Simulation summary

HSE gives rhombohedral Na$_{2}$TaBiO$_{6}$ (space group R3, #146) a computed widest gap near the Fermi level of 2.935 eV and a computed gap between filled and empty levels of 2.935 eV.
TM gives Ba-site Cs in orthorhombic BaTiO$_{3}$ (space group Amm2, #38) (site fraction 1/8) (remark: doubtful) a net spin moment of the cell of 0.330 μB and a largest spin moment on one atom of 0.021 μB.